[rev-vdW-DF2//r2SCAN+rVV10] otherwise H-passivated Si(001)-2×1 surface with rebonded SB steps, reaction BH3(g) → BH2* + H* (dissociative adsorption) at the two atoms of the upper terrace's last dimer (bare Si and bare Si), 4.73 nm² cell (remark: not checked against measurements): adsorption energy before reaction, E(adsorbed) − E(separated) = -2.03 eV, energy of the product relative to the separated reactants = -2.00 eV
[r2SCAN+rVV10] clean Si(001)-2×1 terminated by a monolayer of Ge, reaction SiHCl3(g) → SiHCl2* + Cl* (dissociative adsorption; the two halves go to the two atoms of one dimer) at whichever two nearby dimer atoms give the lowest path (bare Ge and bare Ge), 2.36 nm² cell (remark: not checked against measurements): adsorption energy before reaction, E(adsorbed) − E(separated) = -0.42 eV, energy of the product relative to the separated reactants = -1.66 eV
[r2SCAN+rVV10] hydroxylated (101) face of α-cristobalite (SiO₂) bearing 4.9 Q³ silanols per nm², etch step (*O)3SiH + HCl(g) → (*O)3SiCl + H2(g) (HCl replacing H), 1.63 nm² cell (remark: not checked against measurements): E_ads = E(surface + reactant) − E(surface) − E(reactant) = -0.49 eV, overall reaction energy (isolated reactants to isolated products) = -0.95 eV, energy change on forming the adsorbed products from the separated reactants = -1.02 eV, desorption energy E_des of the volatile product = 0.07 eV
[HSE06-D3(BJ)//r2SCAN+rVV10 with a ωB97M-V cluster correction] otherwise H-covered Ge(001)-2×1, reaction Si3H8(g) → Si2H5* + SiH3* (dissociative adsorption) at the two atoms of one dimer (bare Ge and bare Ge), 2.56 nm² cell (remark: not checked against measurements): adsorption energy before reaction, E(adsorbed) − E(separated) = -0.66 eV